Simulation summary

With DFT (LDA), we obtain for vacancy-compensated Al-doped Pca2₁ ZrO2, Al on 6.25% of cation sites and vacancies on 1.56% of O sites ((001) film at -2% biaxial strain, one quasi-random Zr30Al2O63 cell, single domain, axis 1 the long one and 3 along the polarization as counted from fluorite) (remark: not checked against measurements) a piezoelectric constant e31 of 0.03 C/m², a piezoelectric constant e32 of -1.58 C/m², a piezoelectric constant e15 of 0.09 C/m² and a piezoelectric constant e24 of 1.14 C/m².
With DD-PBE0, we obtain for interstitial O in amorphous InGaZnO4 of low density (4.75 g/cm³) (at a site where it rests at charge 0 as a peroxide ion, with O bonded to Zn at 2.01 Å, In at 2.25 Å, and O bonded to Ga at 1.90 Å, In at 2.27 Å, Fermi level at the conduction band minimum, against ½O2) (remark: a learned potential made the glass; not checked against measurements, and a related check on crystals missed; a single hole may be bound too weakly; one site in one model; includes a lasting rearrangement of the glass; a lower form of another sort isn't counted) a formation energy (charge -1) of -0.53 eV.
Calculations on adsorbed Co(CH2CHCH2) on CoSi(100) (mixed Co/Si termination, SiCl precoverage 8.5 nm⁻²) (1.17 nm² cell) with rev-vdW-DF2 (remark: this method missed its lab check on clean surfaces; the search may have missed a lower arrangement of the layer) yield a formation energy (against Co(s), CH4(g) and H2(g)) of 3.06 eV and a change in adsorption energy from the clean surface (positive if weaker) of 0.70 eV.
Calculations on the reactant-side complex (gas-phase protolysis, MoF6 + N2H4 → Mo(NH2NH)F5 + HF) (singlet) with ωB97X-D3(BJ) yield a H-F distance (bond that the reaction forms) of 2.17 Å and a H-F Mayer bond order (bond that the reaction forms) of 0.00.
Calculations on the first transition state in the aqueous cleavage of the Ge-O bond of GeCl3-OGeH3 (a cluster model of GeO2) by H2O2 (keeping its O-O bond) (3 further explicit waters, etchant at 1 mol/L, associative path; at this point: Ge-O forms) with B3LYP-D4/C-PCM yield a Ge-O distance (bond to the leaving group) of 1.754 Å, a magnitude of the imaginary frequency of 83 cm-1, a Ge-O distance (forming bond) of 2.494 Å and an angle between the forming bond and the bond to the leaving group of 77 degrees.
With r²SCAN+rVV10, we obtain for Pt adatom on free-standing 1H-WSe2 monolayer with a WSe_6 vacancy, one W removed with all six nearest Se (where it lands, in a periodic sheet of 74 atoms) a highest filled level relative to the vacuum (on the atom's side) of -5.30 eV and a lowest empty level relative to the vacuum (on the atom's side) of -4.87 eV.
With ωB97M-V//ωB97X-D3(BJ), we obtain for the gas-phase dissociation AsH2(SiMe3) → AsH2 + SiMe3 (remark: not checked against measurements) a bond dissociation energy at 0 K of 2.99 eV.
With transition-state theory on ωB97M-V//r²SCAN+rVV10, we obtain for the reaction OH* + iPrOH → OiPr* + H2O (iPrOH = isopropanol) on amorphous HfO2 with 6.7 OH per nm² (1.19 nm² cell, gas at 10 Pa) (remark: r2SCAN+rVV10 missed its lab check on sticking probabilities; one patch of a glass that a learned potential made) a log10 of the net rate per site in s⁻¹, ignoring competing reactions (150 °C) of 2.9, a log10 of the net rate per site in s⁻¹, ignoring competing reactions (250 °C) of 4.0, a log10 of the net rate per site in s⁻¹, ignoring competing reactions (350 °C) of 3.8 and a log10 of the net rate per site in s⁻¹, ignoring competing reactions (450 °C) of 3.6.
With r²SCAN+rVV10, we obtain for zincblende Ga0.75Sc0.25N with 2.08% La cation substitution (stress-free, one quasi-random Ga35Sc12LaN48 cell) an effective coordination number of Ga of 4.0, a mean bond length of Ga of 1.962 Å, an effective coordination number of Sc of 4.0, a mean bond length of Sc of 2.070 Å, an effective coordination number of La of 4.0 and a mean bond length of La of 2.308 Å.
Calculations on a single Ir adatom on 4H-SiC(0001), with one H on each top Si atom with r²SCAN+rVV10 (remark: this method missed its lab check on metal adatoms; the adatom is metastable, as it's lower once it enters or rearranges the surface; it has partly or wholly broken a bond of the surface) yield an adsorption energy from the free atom (negative if bound) of -4.221 eV.
Calculations on the surface reaction CCC_ads → C2_ads + C_ads over Mo(110) with RPBE//rev-vdW-DF2 yield an activation barrier from the adsorbed reactant of 0.90 eV.
With DD-RSH-CAM, we obtain for a Na_i center in cubic scandia (Ia-3) (remark: a lower state may be missing; the carriers may be the host's own; this method missed its lab check on levels) a zero phonon line (hole capture at charge 0) of 6.10 eV, a relaxation energy (hole capture at charge 0) of 1.23 eV, a mean phonon energy (hole capture at charge 0) of 63 meV, a lower bound on the Huang Rhys factor (hole capture at charge 0) of 19.7, a classical barrier to nonradiative capture (hole capture at charge 0) of 4.80 eV and an emission peak if radiative (hole capture at charge 0) of 4.86 eV.
Calculations on the HF2⁻-induced splitting of the Si–Si linkage in SiH2(SiH3)-SiH3 (a molecular model of silicon) in water with NH4⁺ present (3 further explicit waters, etchant at 1 mol/L, its parts already together, associative path) with r²SCAN-D4/SMD//B3LYP-D4 (remark: this method missed its lab check; the change with temperature is unreliable) yield a log10 of the Eyring rate per bond in s⁻¹ (80 °C, 1 mol/L of preassociated etchant) of -4.1.
With rev-vdW-DF2, we obtain for a 5-layer stack of WSe2 in AbA CaC AcA BaB AbA stacking (sites lettered from the bottom, anions in capitals) (remark: not checked against measurements) a mean electrostatic potential at layer 2's atoms minus layer 1's (from the bottom) of 61.1 mV, a mean electrostatic potential at layer 3's atoms minus layer 2's (from the bottom) of 1.7 mV, a mean electrostatic potential at layer 4's atoms minus layer 3's (from the bottom) of 51.6 mV and a mean electrostatic potential at layer 5's atoms minus layer 4's (from the bottom) of -9.2 mV.
With HISS, we obtain for an O vacancy with added 2 H near the interface of orthorhombic Hf0.5Zr0.5O2(100) on amorphous SiO2 (0.7 Å into the orthorhombic Hf0.5Zr0.5O2 from interface 1) (remark: one site in one model; the same calculation in HSE06 missed its lab check) a transition level above valence band of orthorhombic Hf0.5Zr0.5O2 (+2/0) of 4.98 eV.
Calculations on the reaction Hf(OiPr)4 → C12H27HfO4* + H* (by C-H scission; Hf(OiPr)4 = tetraisopropoxohafnium) at a full inhibitor layer of butanethiol (bound by BuSH → C4H9S* + ½ H2; 5.7 per nm²), less one molecule per cell, on bare Ru(0001) (1.57 nm² cell) with r²SCAN+rVV10 (remark: not checked against measurements; an unconfirmed saddle) yield a transition-state energy (relative to the separated reactants) of 0.15 eV, an activation barrier (from the adsorbed state) of 1.19 eV and a shift of the transition-state energy by the inhibitor (inhibited less uninhibited surface, each at its best site) of 2.95 eV.
Calculations on the ligand redistribution Zn(CH3)2(g) + Si2H6(g) → ZnH(CH3)(g) + CH3SiH2SiH3(g) with PBE0-D3(BJ)//ωB97X-D3(BJ) (remark: not checked against measurements) yield an activation enthalpy at 298 K (from separated reactants, singlet path) of 127.8 kJ/mol.
Calculations on the MoCl3 + CH3Cl abstraction channel of the gas-phase MoCl4 + CH3 reaction with transition-state theory with Eckart tunneling on ωB97M-V//ωB97X-D3(BJ) (remark: not checked against measurements) yield a log10 of the reaction probability per collision (100 °C, high-pressure limit) of -8.8, a log10 of the reaction probability per collision (200 °C, high-pressure limit) of -7.7, a log10 of the reaction probability per collision (300 °C, high-pressure limit) of -6.9 and a log10 of the reaction probability per collision (400 °C, high-pressure limit) of -6.4.
Calculations on the gas-phase dissociative electron attachment e⁻ + CrOCl4 → CrCl4 + O⁻ with PBE0-D3(BJ)//ωB97X-D3(BJ) (remark: not checked against measurements) yield a thermochemical threshold energy at 0 K of 0.58 eV.
With scalar-relativistic CCSD(T), we obtain for an isolated neutral V–Te atom pair (lowest electronic state found, head-on collision, by centre-of-mass energy) (remark: not checked against measurements) a distance of closest approach (at 1000 eV) of 0.613 Å and a distance of closest approach (at 3000 eV) of 0.4309 Å.
Calculations on wurtzite GaN co-doped with Ca (8.33% of cation sites) and Zr (8.33% of cation sites) ((0001) film at +2% biaxial strain, one quasi-random Ga40Ca4Zr4N48 cell, single domain) with r²SCAN+rVV10 (remark: not checked against measurements) yield a piezoelectric constant e33 of 1.52 C/m², a piezoelectric constant e31 of -0.31 C/m², a piezoelectric constant e15 of -0.21 C/m² and a piezoelectric constant e31,f of a clamped film of -0.89 C/m².
Calculations on SeH(CF3) → Se(CF3) + H (gas phase) with r²SCAN-D4//ωB97X-D3(BJ) (remark: not checked against measurements) yield a bond dissociation energy at 0 K of 3.26 eV.
Calculations on a surface Rh atom (bonded to 9 Rh, and to C of the adsorbate; 0.1 Å above the adsorbate-free surface's top heavy atom; one of 6 alike) beside reacted W(CO)6 (split into C4O4W (on Rh) and 2 × CO (on Rh)) on clean Rh(111) (coverage 1.01 per nm²) with PBEsol ΔSCF on r²SCAN+rVV10 geometries (remark: its lab check passed, but had no case like this; other products may be lower) yield a core-level Rh 3d5/2 binding energy (from the Fermi level, calibrated to one measured line) of 306.86 eV and a core-level Rh 3d5/2 binding-energy shift (relative to the substrate's own line) of -0.36 eV.
Calculations on a C atom (in C8H10O2Ru; bonded to 3 H and C; 5.6 Å above the adsorbate-free surface's top heavy atom) of the adsorbed product of the step Ru(dmbd)(CO)3 → Ru(dmbd)(CO)2* + CO* (dmbd = 2,3-dimethylbutadiene) on bare, unpassivated (100) TiN (coverage 0.86 per nm²) with PBEsol ΔSCF on r²SCAN+rVV10 geometries (remark: its lab check passed, but had no case like this; the product may have lower forms; the hole is probably overscreened in this small cell; a charge-transfer final state, so the main line may lie higher) yield a core-level C 1s binding energy (from the Fermi level, calibrated to one measured line) of 285.51 eV.
With transition-state theory on rev-vdW-DF2//r²SCAN+rVV10, we obtain for the reaction O-H* + Ru(tmm)(CO)3 → O-Ru(CO)3(tmm·H)* (Ru(tmm)(CO)3 = tricarbonyl(trimethylenemethane)ruthenium) at a full inhibitor layer of 3-hexyne (bound by hexyne + H* → C6H11*; 2.7 per nm²), less one molecule per cell, on amorphous TiO2 with 4.1×10¹⁴ OH/cm² (1.46 nm² cell, gas at 10 Pa) (remark: not checked against measurements; one patch of a glass that a learned potential made; the product can fall back, so it assumes a further step that takes 1 s; with estimated vibrations) a log10 of the net rate per site in s⁻¹, ignoring competing reactions (150 °C) of -8.7, a log10 of the net rate per site in s⁻¹, ignoring competing reactions (250 °C) of -9.6 and a log10 of the net rate per site in s⁻¹, ignoring competing reactions (350 °C) of -10.3.
With scalar-relativistic ωB97M-V, we obtain for an isolated neutral S–Cr atom pair (lowest electronic state found, head-on collision, by centre-of-mass energy) (remark: not checked against measurements) a distance of closest approach (at 1000 eV) of 0.4632 Å and a distance of closest approach (at 3000 eV) of 0.305 Å.
Calculations on vacancy-assisted W migration in tetragonal niobium nitride (Nb4N3) (I4/mmm) (on Nb's site, paired with a vacancy of Nb) with PBEsol on r²SCAN geometries (remark: not checked against measurements) yield a solute-vacancy binding energy (positive if they attract) of 0.12 eV.
With r²SCAN with semicore states, we obtain for a Zn atom (bonded to 4 O at 1.87 to 2.29 Å) in amorphous In-Ga-Zn oxide (In:Ga:Zn = 4:2:3) (defect-free, quenched sample 5) (remark: such values missed their lab check; a learned potential made the glass) a quadrupole coupling C_Q of ⁶⁷Zn of -37.5 MHz.
With ωB97M-V//ωB97X-D3(BJ), we obtain for the gas-phase fragmentation of CF3OH⁺ to F⁺ and neutral CF2OH (parent molecule: trifluoromethanol) (remark: not checked against measurements) a dissociation energy at 0 K of 10.10 eV.
With RPBE//rev-vdW-DF2, we obtain for the reaction SiF2I* → SiFI* + F* on Si/Ti-terminated C54-TiSi2(131) (axes a < b < c) (remark: not checked against measurements) a reaction energy (each species adsorbed separately) of -0.63 eV.
With r²SCAN+rVV10, we obtain for a C atom (in C3H5O2; bonded to 3 H and C) of reacted EtCOOH (split into C3H5O2 (on Ta) and H (on Ta)) on bare cubic TaN(100), distorted (coverage 0.65 per nm²) (remark: the thin slab distorts; the surface is metastable, as it has a lower form; other products may be lower) a bond length C-H of 1.09 Å, a bond length C-C of 1.52 Å and a height above the adsorbate-free surface's top heavy atom of 4.2 Å.
Calculations on O interstitial in an amorphous Ga-Zn mixed oxide (Ga:Zn = 1:5 by moles of metal) (at a site where it rests at charge 0 as a peroxide ion, with O bonded to Zn at 1.94 Å, Zn at 2.00 Å, and O bonded to Zn at 1.96 Å, Zn at 1.97 Å) with HSE06 (relaxed in HSE06) (remark: a learned potential made the glass; not checked against measurements, and a related check on crystals missed; one site in one model) yield a transition level below conduction band (0/-1) of 0.87 eV, a transition level below conduction band (-1/-2) of 1.42 eV, a transition level above valence band (0/-2) of 1.44 eV, a transition level above valence band (0/-1) of 1.72 eV and a transition level above valence band (-1/-2) of 1.17 eV.